Computed values

Task: estimate the HSE06 result for a neutral titanium vacancy in orthorhombic Ti2TaAl9 (Fmmm, orthorhombic) (pure-element reservoirs, 36-atom supercell) (remark: doubtful: it includes the strain energy of another functional's geometry).
Answer: formation energy 2.4 eV

Q: What does PBEsol give for TiRhAs (P-62m) (remark: without LO-TO splitting)?
A: The highest Γ-point phonon frequency is 277 cm-1.

Q: What does MACE-MPA-0 (machine-learned potential) give for CsAgTeS3 (P21/c)?
A: The average volume per atom is 32 A^3/atom.

Task: estimate the rev-vdW-DF2 result for a 2D slab of rhombohedral HfSeHBr (R3m, rhombohedral) (1L).
Answer: hole effective mass (harmonic mean over directions) 0.535 m0

Task: estimate the WC result for a (110)-oriented slab of Hf2Au3Cu (approx. thickness 7 Å, Ag instead of the outermost Au).
Answer: calculated VBM–CBM gap 0.0 eV

Q: What does HSE06 give for Sr3CaZr4O12 (P-42m)?
A: The ΔHf is -3.4 eV per atom.

Task: estimate the r2SCAN result for the (10-10) face of hexagonal GdOs2 (P63/mmc, hexagonal) (d_slab = 4.6 Å).
Answer: electron work function 3.1 eV

Task: estimate the TM result for yttrium substituting for gold in tetragonal Nb3Au2 (I4/mmm, tetragonal) (sublattice concentration 1/10) (remark: doubtful: it includes the strain energy of another functional's geometry).
Answer: substitutional energy 0.8 eV

Task: estimate the HSE06 result for the (10-10) surface of Cd5ZnTe6 (P31m) (6.8 Å film).
Answer: average nearest-neighbour interatomic distance 2.739 angstrom, distance between the top and bottom atomic planes of the slab 4.989 angstrom and shortest interatomic distance d_min 2.654 angstrom

Q: What does PET-OMat-S (machine-learned potential) give for hexagonal CaY2Ag6 (P6/mmm, hexagonal)?
A: The ΔHf is -0.3 eV per atom.

Q: What does r2SCAN+SOC give for a neutral Al-on-Sc antisite (8-fold site) in Sc4Ag2ZnAl (R-3m) (32-atom cell)?
A: The average DOS within approximately ±0.4 eV of the Fermi level is 0.748 states/eV per atom.

Task: estimate the PBEsol result for cubic Ti2WAl (Fm-3m, cubic).
Answer: average volume per atom 16 A^3/atom

Q: What does PBEsol give for Ta substituting for Al (13-fold site) in Fe3Al2Si3 (P-1) (1 in 8) (remark: doubtful: the cell isn't fully relaxed)?
A: The total spin moment ms of the cell is 0.387 μ_B and the largest on-site spin moment is 0.097 μ_B.

Q: What does PBEsol give for a neutral interstitial nitrogen atom in trigonal RuRhCoAl (P3m1, trigonal) (pure-element reservoirs, 36-atom supercell)?
A: The formation energy is -0.2 eV.

Q: What does r2SCAN+D3(BJ)-ATM+SOC give for a neutral interstitial boron atom in tetragonal Sr4ZnIn (P4/mmm, tetragonal) (pure-element reservoirs, 24-atom supercell) (remark: doubtful: it includes the strain energy of another functional's geometry)?
A: The formation energy is 1.4 eV.

Q: What does PBEsol give for tantalum substituting for molybdenum in monoclinic W3Mo (C2/m, monoclinic) (sublattice concentration 1/8)?
A: The substitutional energy is -0.5 eV.

Q: What does PBEsol give for orthorhombic Lu2S2Te (Immm, orthorhombic) (remark: doubtful: it relaxed to a cell whose proportions differ from the given one's by over 8%)?
A: The bulk elastic modulus is 51 GPa.

Task: estimate the r2SCAN result for Sc5Se4S (I4/m).
Answer: a 8.586 angstrom, c 5.400 angstrom, density 4.778 g/cm³, average nearest-neighbour interatomic distance 2.596 angstrom and shortest interatomic distance d_min 2.483 angstrom

Q: What does HSE06+BSE give for a 2D slab of rhombohedral SnS2 (R-3m, rhombohedral) (1L)?
A: The binding energy of the lowest zero-momentum exciton is 0.888 eV.

Q: What does PBEsol give for a neutral Cr-on-P antisite in CrPO4F (C2/c) (28-atom cell)?
A: The average DOS within approximately ±0.4 eV of the Fermi level is 0.358 states/eV per atom, the spin polarization ratio near the Fermi energy is 99.92 %, the total spin moment ms of the cell is 9 μ_B and the largest on-site spin moment is 1.901 μ_B.

Task: estimate the r2SCAN result for tetragonal BaZn2AsSb (P4/nmm, tetragonal).
Answer: ΔHf -0.6 eV per atom

Q: What does LDA give for aluminum substituting for gallium in trigonal GaGeO3 (P-31m, trigonal) (sublattice concentration 1/6)?
A: The substitutional energy is -3.3 eV.

Q: What does HSE06 give for lead substituting for aluminum (next to 8 Al and 4 Ta) in tetragonal Ta4Al5 (I4/mmm, tetragonal) (sublattice concentration 1/15)?
A: The average DOS within approximately ±0.4 eV of the Fermi level is 0.344 states/eV per atom.

Task: estimate the HSE06 result for copper substituting for magnesium in orthorhombic Mg2GaPN4 (Pmn21, orthorhombic) (x_Cu = 12.5%) (remark: doubtful).
Answer: calculated largest energy gap near the Fermi level 2.098 eV